Relaxed structures from a DFT study of Cl on Te's site at the Zn core of the 30° Shockley partial in ZnTe (F-43m)

They can include metastable forms and reference structures, such as a clean host or a free molecule. Learned potentials proposed many of the starting structures, and made any amorphous part.

The defect in the dipole's cell (ClTe287Zn288, charge -2, net moment 1 μB), relaxed in r2SCAN:
576
Lattice="23.1802 -21.2111 1.0321 21.8721 21.2111 -1.1864 0 0 17.2967" pbc="T T T"
Te 11.874 10.123 -0.566
Zn 29.394 11.076 -0.529
Te 29.389 13.699 -0.489
Te 16.927 6.589 -0.393
Te 24.457 6.615 -0.363
Zn 19.422 7.475 -0.358
Zn 26.946 7.508 -0.429
Te 19.412 10.126 -0.38
Te 26.912 10.149 -0.44
Zn 14.384 10.999 -0.447
Zn 21.91 11.017 -0.379
Te 14.417 13.658 -0.426
Zn 16.926 14.54 -0.352
Zn 24.422 14.565 -0.381
Zn 24.509 3.976 -0.263
Te 21.924 13.664 -0.345
Te 24.462 17.209 -0.3
Zn 19.501 18.091 -0.246
Zn 22.201 0.459 -0.062
Zn 14.731 0.348 -0.001
Te 24.942 -3.95 0.126
Zn 19.892 -3.103 0.109
Te 17.42 -3.988 0.172
Te 32.605 -3.883 0.243
Zn 27.429 -3.076 0.227
Cl 27.135 -0.636 0.151
Te 15.002 -7.526 0.359
Zn 32.576 -6.556 0.361
Zn 12.472 -3.079 0.359
Zn 10.017 -6.629 0.594
Te 10 -4.021 0.647
Zn 35.153 -3.01 0.707
Te 40.171 -4.021 0.77
Zn 5.09 -3.086 0.817
Te 42.839 -0.464 0.922
Te 5.183 -0.437 0.939
Zn 40.371 0.439 0.99
Zn 2.735 0.461 1.044
Te 35.225 -0.391 1.092
Te 40.539 3.089 1.206
Zn 5.511 3.982 1.285
Zn 35.595 4.035 1.381
Te 35.654 6.672 1.422
Zn 8.103 7.484 1.485
Te 10.685 2.98 1.567
Te 33.118 3.208 1.55
Zn 30.671 7.561 1.584
Te 30.647 10.19 1.608
Zn 13.166 3.908 1.717
Te 13.148 6.581 1.672
Te 28.202 6.608 1.715
Te 15.648 10.122 1.727
Zn 25.662 11.034 1.731
Zn 28.156 14.585 1.69
Te 25.819 2.996 1.835
Zn 28.271 3.963 1.821
Te 20.7 6.607 1.812
Zn 15.649 7.462 1.756
Zn 23.193 7.491 1.8
Te 23.168 10.136 1.779
Zn 18.15 11.007 1.779
Te 18.174 13.659 1.812
Te 25.663 13.675 1.768
Zn 20.676 14.551 1.823
Te 30.788 -0.485 1.932
Te 18.28 3.071 1.871
Zn 20.759 3.961 1.896
Te 20.73 17.198 1.908
Zn 23.233 18.107 1.876
Zn 11.167 0.306 1.984
Te 23.49 -0.476 2.074
Zn 25.973 0.344 2.054
Zn 18.489 0.429 2.095
Te 16.045 -0.473 2.168
Te 26.152 -18.099 2.296
Zn 21.162 -17.221 2.33
Te 21.156 -3.991 2.28
Zn 16.161 -3.109 2.34
Zn 23.635 -3.12 2.275
Zn 31.241 -3.089 2.335
Te 21.242 -14.571 2.403
Te 28.752 -14.567 2.41
Zn 23.745 -13.686 2.382
Te 23.769 -11.032 2.403
Zn 18.767 -10.156 2.441
Zn 26.273 -10.159 2.421
Te 18.743 -7.514 2.417
Te 26.261 -7.503 2.385
Zn 21.23 -6.637 2.369
Zn 28.768 -6.642 2.438
Te 28.727 -3.983 2.363
Zn 16.273 -13.677 2.494
Te 31.3 -11.051 2.506
Te 16.278 -11.039 2.522
Zn 13.751 -6.654 2.536
Te 13.712 -4.034 2.488
Zn 33.114 0.698 2.505
Zn 33.807 -10.162 2.608
Te 33.824 -7.487 2.551
Zn 11.279 -10.16 2.682
Te 11.264 -7.535 2.726
Zn 36.347 -6.643 2.761
Te 36.408 -3.992 2.847
Zn 8.806 -3.098 2.853
Zn 38.935 -3.117 2.942
Te 6.305 -3.996 2.954
Te 8.86 -0.472 3.087
Te 39.133 -0.471 3.135
Zn 44.069 0.449 3.104
Zn 6.44 0.487 3.092
Te 1.482 -0.448 3.191
Zn 36.641 0.378 3.234
Zn 39.286 3.976 3.38
Te 6.774 3.117 3.45
Te 36.813 3.063 3.493
Zn 9.362 3.932 3.641
Zn 34.419 7.562 3.602
Te 9.349 6.603 3.672
Te 31.912 6.745 3.744
Zn 31.989 4.13 3.754
Zn 11.869 7.457 3.814
Te 11.877 10.136 3.761
Zn 29.4 11.058 3.788
Te 29.391 13.688 3.833
Te 14.503 3.053 3.935
Te 29.545 3.088 3.947
Te 16.93 6.596 3.934
Te 24.471 6.578 3.938
Zn 26.95 7.502 3.882
Te 19.413 10.129 3.943
Te 26.914 10.143 3.878
Zn 14.385 11.01 3.881
Zn 21.911 11.017 3.943
Te 14.412 13.669 3.902
Zn 24.422 14.566 3.94
Zn 16.989 3.942 4.016
Zn 24.549 3.922 3.999
Zn 19.426 7.479 3.967
Te 21.924 13.664 3.976
Zn 16.923 14.545 3.977
Te 24.462 17.209 4.018
Te 22.056 3.072 4.055
Zn 19.495 18.095 4.083
Te 27.21 -0.473 4.24
Zn 22.239 0.433 4.234
Zn 29.681 0.428 4.164
Te 12.352 -0.497 4.314
Te 19.775 -0.459 4.259
Zn 14.783 0.426 4.319
Te 24.926 -3.986 4.445
Zn 19.896 -3.102 4.437
Te 22.398 -18.11 4.482
Zn 24.912 -17.214 4.466
Te 24.994 -14.56 4.541
Te 22.492 -7.51 4.536
Zn 24.989 -6.635 4.539
Te 17.429 -3.994 4.502
Zn 27.426 -3.109 4.494
Te 17.503 -14.584 4.639
Zn 19.995 -13.693 4.573
Zn 27.512 -13.686 4.575
Te 20.015 -11.043 4.598
Te 27.54 -11.024 4.589
Zn 22.51 -10.16 4.566
Te 30.068 -7.482 4.614
Zn 17.486 -6.632 4.583
Te 32.606 -3.865 4.564
Zn 12.453 -3.107 4.64
Zn 15.032 -10.158 4.697
Zn 30.059 -10.155 4.665
Te 15.009 -7.529 4.688
Zn 32.575 -6.539 4.681
Te 12.536 -11.019 4.829
Zn 10.021 -6.65 4.911
Zn 33.207 0.706 4.874
Te 10.001 -4.034 4.984
Zn 35.179 -3.071 5.02
Te 40.164 -4.016 5.105
Zn 5.091 -3.086 5.133
Te 5.191 -0.438 5.244
Te 42.822 -0.46 5.258
Zn 40.344 0.436 5.331
Zn 10.042 0.307 5.409
Zn 2.744 0.463 5.355
Te 35.5 -0.48 5.462
Te 40.531 3.089 5.527
Zn 5.527 3.977 5.625
Zn 35.638 4.045 5.672
Te 35.67 6.679 5.738
Te 10.58 2.974 5.809
Zn 8.112 7.465 5.845
Te 33.183 3.198 5.886
Zn 30.673 7.576 5.927
Te 30.651 10.203 5.942
Zn 13.129 3.826 6.049
Te 13.122 6.529 5.996
Te 28.203 6.634 6.04
Te 15.639 10.104 6.049
Zn 25.661 11.028 6.048
Zn 28.147 14.578 6.009
Zn 28.276 3.988 6.078
Te 20.707 6.603 6.129
Zn 15.623 7.437 6.08
Zn 23.204 7.475 6.098
Te 23.17 10.124 6.093
Zn 18.142 10.995 6.102
Te 18.174 13.649 6.133
Te 25.656 13.668 6.088
Zn 20.677 14.547 6.144
Te 18.294 3.071 6.196
Te 25.799 3.082 6.186
Zn 20.777 3.956 6.207
Te 20.737 17.196 6.228
Zn 23.241 18.106 6.198
Te 31.091 -0.37 6.284
Te 23.484 -0.457 6.416
Zn 18.503 0.428 6.402
Zn 25.947 0.442 6.371
Te 16.054 -0.464 6.481
Te 26.161 -18.098 6.618
Te 21.166 -3.983 6.606
Zn 23.649 -3.102 6.588
Zn 31.247 -2.988 6.645
Zn 21.156 -17.222 6.653
Te 21.241 -14.571 6.726
Te 28.757 -14.572 6.742
Zn 23.744 -13.684 6.705
Te 23.772 -11.029 6.726
Zn 26.277 -10.148 6.743
Te 18.745 -7.51 6.745
Te 26.274 -7.492 6.706
Zn 21.231 -6.629 6.693
Te 28.75 -3.952 6.662
Zn 16.15 -3.106 6.651
Zn 16.285 -13.671 6.815
Te 31.302 -11.064 6.846
Te 16.284 -11.034 6.848
Zn 18.771 -10.152 6.767
Zn 28.783 -6.609 6.755
Te 13.698 -4.014 6.804
Zn 33.803 -10.158 6.934
Te 33.819 -7.483 6.875
Zn 13.75 -6.633 6.851
Zn 11.282 -10.148 7.009
Te 11.266 -7.524 7.056
Zn 36.344 -6.65 7.099
Te 36.396 -4 7.203
Zn 8.766 -3.061 7.155
Te 6.287 -4.007 7.275
Zn 38.92 -3.116 7.277
Zn 6.478 0.399 7.415
Zn 44.09 0.45 7.417
Te 8.871 -0.506 7.546
Te 39.121 -0.465 7.506
Te 1.501 -0.448 7.508
Zn 36.655 0.479 7.639
Zn 39.32 3.992 7.712
Te 6.759 3.065 7.788
Te 36.832 3.123 7.832
Zn 34.424 7.551 7.918
Zn 9.347 3.802 7.987
Zn 31.953 4.058 8.041
Te 9.356 6.524 8.017
Te 31.927 6.697 8.065
Zn 11.856 7.443 8.132
Te 11.872 10.124 8.08
Zn 29.395 11.078 8.11
Zn 26.945 7.515 8.202
Te 26.913 10.156 8.203
Zn 14.384 10.993 8.203
Te 14.419 13.651 8.225
Te 29.39 13.702 8.156
Te 14.489 3.015 8.26
Te 29.506 3.118 8.255
Zn 16.965 3.93 8.325
Zn 24.531 3.975 8.333
Te 16.928 6.588 8.252
Te 24.459 6.618 8.271
Zn 19.425 7.473 8.282
Te 19.413 10.124 8.264
Zn 21.912 11.016 8.255
Te 21.924 13.663 8.297
Zn 16.928 14.535 8.298
Zn 24.422 14.565 8.263
Te 24.462 17.209 8.346
Zn 29.74 0.483 8.371
Te 22.053 3.082 8.384
Zn 19.507 18.089 8.404
Te 12.337 -0.548 8.508
Te 27.256 -0.441 8.526
Te 19.759 -0.455 8.589
Zn 14.732 0.348 8.644
Zn 22.219 0.441 8.556
Te 22.401 -18.109 8.801
Zn 24.914 -17.214 8.784
Te 17.421 -3.986 8.821
Te 24.94 -3.972 8.762
Zn 19.892 -3.099 8.754
Zn 27.438 -3.085 8.785
Te 24.992 -14.559 8.863
Zn 20.006 -13.685 8.898
Zn 27.507 -13.68 8.895
Te 20.023 -11.036 8.922
Te 27.538 -11.019 8.911
Zn 22.518 -10.153 8.889
Te 22.501 -7.502 8.857
Te 30.062 -7.471 8.939
Zn 17.482 -6.625 8.907
Zn 24.998 -6.624 8.856
Te 32.585 -3.869 8.888
Te 17.514 -14.571 8.965
Zn 15.029 -10.154 9.019
Zn 30.053 -10.14 8.985
Te 15.003 -7.522 9.008
Zn 32.572 -6.543 9.007
Zn 12.472 -3.078 9.006
Te 12.536 -11.028 9.151
Zn 10.018 -6.627 9.24
Te 10 -4.02 9.294
Te 40.177 -4.027 9.421
Zn 35.126 -3.048 9.353
Zn 5.09 -3.085 9.463
Te 42.865 -0.467 9.577
Te 5.183 -0.436 9.586
Zn 40.406 0.442 9.643
Zn 2.736 0.462 9.691
Te 35.288 -0.407 9.754
Te 40.554 3.092 9.854
Zn 5.511 3.983 9.933
Zn 35.654 4.058 10.028
Te 35.668 6.688 10.07
Zn 8.101 7.489 10.137
Te 10.685 2.981 10.215
Te 33.163 3.254 10.238
Zn 30.67 7.587 10.219
Te 13.15 6.581 10.318
Te 30.65 10.212 10.254
Zn 28.156 14.59 10.334
Zn 13.167 3.908 10.363
Zn 28.263 4.006 10.409
Te 28.201 6.646 10.36
Zn 15.652 7.46 10.403
Zn 23.185 7.509 10.421
Te 15.651 10.119 10.376
Te 23.166 10.15 10.419
Zn 18.154 11.003 10.425
Zn 25.663 11.041 10.372
Te 25.663 13.681 10.414
Te 18.28 3.074 10.515
Te 25.792 3.097 10.509
Zn 20.761 3.962 10.523
Te 20.7 6.609 10.454
Te 18.178 13.655 10.46
Zn 20.681 14.546 10.47
Zn 23.238 18.106 10.525
Te 30.897 -0.443 10.625
Zn 11.168 0.307 10.632
Zn 25.97 0.455 10.645
Te 20.735 17.195 10.557
Te 23.501 -0.447 10.729
Zn 18.488 0.433 10.732
Te 16.044 -0.47 10.815
Te 26.151 -18.097 10.944
Te 21.171 -3.978 10.924
Zn 23.652 -3.094 10.896
Zn 21.175 -17.217 10.979
Zn 23.75 -13.682 11.031
Te 26.269 -7.494 11.03
Zn 21.235 -6.625 11.013
Te 28.726 -3.956 10.989
Zn 16.164 -3.107 10.988
Zn 31.244 -3.069 10.999
Zn 33.206 0.734 10.993
Te 21.248 -14.568 11.051
Te 28.751 -14.565 11.06
Zn 16.289 -13.667 11.14
Te 23.773 -11.028 11.052
Zn 26.278 -10.15 11.068
Zn 18.774 -10.149 11.089
Te 18.748 -7.506 11.065
Zn 28.775 -6.615 11.085
Te 13.714 -4.029 11.137
Te 16.285 -11.03 11.17
Te 31.296 -11.043 11.164
Te 33.822 -7.489 11.196
Zn 13.755 -6.649 11.184
Zn 33.807 -10.165 11.255
Zn 11.284 -10.15 11.328
Te 11.267 -7.527 11.374
Zn 36.347 -6.653 11.41
Te 36.409 -4 11.493
Zn 8.807 -3.096 11.5
Te 6.305 -3.992 11.6
Zn 38.94 -3.129 11.59
Te 8.861 -0.47 11.735
Zn 6.439 0.488 11.74
Te 39.165 -0.48 11.788
Te 1.491 -0.449 11.843
Zn 44.082 0.451 11.76
Zn 36.705 0.403 11.869
Zn 39.323 3.987 12.032
Te 6.774 3.118 12.098
Te 36.847 3.075 12.145
Zn 34.429 7.573 12.248
Zn 9.363 3.932 12.289
Te 9.35 6.603 12.32
Zn 31.961 4.183 12.393
Te 31.911 6.782 12.388
Te 11.88 10.134 12.407
Zn 29.4 11.076 12.433
Zn 11.871 7.455 12.461
Zn 26.948 7.527 12.524
Te 26.914 10.164 12.528
Zn 14.388 11.006 12.529
Te 29.391 13.702 12.481
Te 14.504 3.055 12.582
Te 29.53 3.126 12.562
Zn 24.499 4.022 12.622
Te 16.932 6.597 12.583
Te 24.451 6.651 12.588
Zn 19.428 7.48 12.612
Te 19.415 10.129 12.592
Zn 21.913 11.018 12.591
Te 14.415 13.666 12.551
Te 21.927 13.664 12.626
Zn 16.927 14.54 12.625
Zn 24.425 14.566 12.59
Te 22.044 3.085 12.704
Zn 16.99 3.944 12.661
Te 24.465 17.209 12.668
Zn 19.5 18.092 12.732
Zn 29.675 0.485 12.764
Te 19.763 -0.456 12.907
Te 27.223 -0.457 12.855
Zn 22.215 0.443 12.861
Te 12.353 -0.494 12.962
Zn 14.783 0.428 12.965
Te 22.404 -18.107 13.134
Zn 24.917 -17.211 13.116
Te 17.435 -3.99 13.15
Te 24.931 -3.978 13.08
Zn 19.904 -3.1 13.077
Zn 27.426 -3.115 13.13
Te 24.997 -14.556 13.191
Zn 20.005 -13.686 13.222
Zn 27.514 -13.681 13.225
Te 20.02 -11.036 13.247
Te 27.539 -11.017 13.239
Zn 22.516 -10.153 13.213
Te 22.497 -7.502 13.182
Zn 17.491 -6.628 13.231
Zn 24.994 -6.632 13.18
Te 32.601 -3.891 13.217
Te 17.512 -14.576 13.289
Zn 15.037 -10.152 13.345
Zn 30.053 -10.136 13.321
Te 15.013 -7.524 13.337
Te 30.053 -7.454 13.279
Zn 32.575 -6.567 13.333
Zn 12.454 -3.104 13.288
Te 12.54 -11.01 13.477
Zn 10.023 -6.644 13.56
Te 10.002 -4.029 13.633
Zn 33.193 0.747 13.621
Zn 35.161 -3.098 13.654
Te 40.169 -4.02 13.754
Zn 5.093 -3.086 13.783
Te 42.829 -0.462 13.91
Te 5.195 -0.437 13.895
Te 35.463 -0.473 14.044
Zn 40.354 0.44 13.991
Zn 2.748 0.464 14.008
Zn 10.042 0.308 14.057
Te 40.541 3.091 14.184
Zn 5.528 3.978 14.274
Zn 35.657 4.047 14.318
Te 35.667 6.679 14.386
Te 10.581 2.974 14.457
Te 33.167 3.231 14.507
Zn 8.113 7.466 14.492
Zn 25.705 0.642 14.609
Te 13.124 6.529 14.645
Zn 30.667 7.603 14.573
Te 30.648 10.223 14.589
Zn 13.13 3.827 14.698
Zn 28.284 4.02 14.688
Te 28.198 6.654 14.687
Zn 15.625 7.437 14.73
Te 15.641 10.104 14.698
Zn 25.662 11.032 14.704
Te 25.657 13.671 14.741
Zn 28.148 14.581 14.662
Te 18.289 3.074 14.847
Te 25.773 3.198 14.822
Te 20.703 6.61 14.783
Zn 23.192 7.495 14.767
Te 23.167 10.138 14.752
Zn 18.145 10.994 14.752
Te 18.176 13.648 14.783
Zn 20.679 14.545 14.796
Zn 23.242 18.105 14.848
Te 31.081 -0.412 14.859
Zn 20.765 3.966 14.853
Te 20.738 17.194 14.879
Te 16.051 -0.464 15.13
Te 23.45 -0.468 15.079
Zn 18.496 0.432 15.053
Zn 23.667 -3.126 15.229
Te 26.163 -18.098 15.269
Zn 21.166 -17.218 15.306
Zn 21.236 -6.626 15.342
Te 21.174 -3.976 15.255
Zn 16.152 -3.105 15.298
Zn 31.274 -3.049 15.322
Te 21.246 -14.567 15.376
Te 28.758 -14.571 15.39
Zn 23.748 -13.677 15.355
Te 23.776 -11.021 15.375
Zn 18.774 -10.15 15.416
Zn 26.282 -10.138 15.393
Te 18.749 -7.507 15.393
Te 26.277 -7.475 15.355
Zn 28.773 -6.558 15.425
Te 28.726 -3.869 15.351
Zn 16.287 -13.671 15.465
Te 31.303 -11.061 15.491
Te 16.285 -11.033 15.496
Te 33.824 -7.492 15.525
Zn 13.752 -6.632 15.5
Te 13.699 -4.013 15.452
Zn 33.807 -10.165 15.583
Zn 11.285 -10.143 15.658
Te 11.267 -7.52 15.704
Zn 36.345 -6.644 15.742
Te 36.392 -3.989 15.841
Zn 8.767 -3.059 15.805
Te 6.287 -4.005 15.926
Zn 38.919 -3.114 15.919
Te 39.079 -0.46 16.134
Zn 6.48 0.399 16.065
Zn 44.09 0.45 16.072
Te 8.874 -0.504 16.196
Te 1.501 -0.449 16.159
Zn 36.601 0.473 16.305
Te 6.76 3.064 16.436
Zn 39.308 3.99 16.361
Te 36.815 3.118 16.483
Zn 9.348 3.801 16.634
Zn 34.417 7.542 16.572
Zn 31.92 4.062 16.709
Te 9.358 6.522 16.662
Te 31.911 6.698 16.697
Zn 11.858 7.443 16.781
Te 14.488 3.015 16.91
Te 29.449 3.1 16.888
Zn 30.066 0.586 17.014
Te 22.04 3.088 17.038
Zn 16.963 3.932 16.979
Te 12.337 -0.549 17.158
Te 19.753 -0.457 17.239
Zn 24.916 -17.213 17.434
Te 22.403 -18.109 17.454
Te 24.993 -14.558 17.512
Zn 20.003 -13.684 17.547
Zn 27.508 -13.68 17.544
Zn 22.52 -10.147 17.538
Te 22.508 -7.493 17.507
Zn 25.008 -6.615 17.509
Te 17.509 -14.573 17.615
Te 20.024 -11.034 17.571
Te 27.538 -11.018 17.559
Zn 30.052 -10.139 17.628
Te 30.06 -7.467 17.583
Zn 17.481 -6.628 17.556
Zn 15.026 -10.159 17.668
Te 12.532 -11.035 17.798
